Computed values

silicon cluster Si(SiH3)F2-H: Si-H cleavage by aqueous HF with H3O⁺, explicit solvation by 3 extra waters, 1 molar etchant in preassociated form, associative channel; ωB97M-V/SMD//B3LYP-D4 (remark: this method missed its lab check; the change with temperature is unreliable); ΔG‡(80 °C, largest rise from reactants or any earlier minimum): 76.5 kJ mol⁻¹; base-10 logarithm of the per-bond Eyring rate in s⁻¹ at 80 °C and a pre-associated etchant concentration of 1 mol L⁻¹: 1.6